Within rev-vdW-DF2//r2SCAN+rVV10, MeSH adsorbed on β-Si3N4(0001) with 6.0 NH2 and 6.0 NH per nm² (coverage 0.67 per nm², intact) (remark: not checked against measurements) is found to have an adsorption energy (negative if bound) of -0.32 eV.

Within DD-RSH-CAM, Fe on the Zn site in ZnSe is found to have a distance from the Fe atom to its nearest neighbour, Se (charge 0) of 2.50 Å and a displacement of the Fe atom from the lattice site (charge 0) of 0.02 Å.